Calculated properties

Compound  Symmetry  Functional  G-modulus [GPa]  Tensile modulus [GPa]
RhSb  Pnma  DFT-r2SCAN  64  167
Sr₂Ga₂S₅  Pbca, no. 61  DFT-r2SCAN  25  63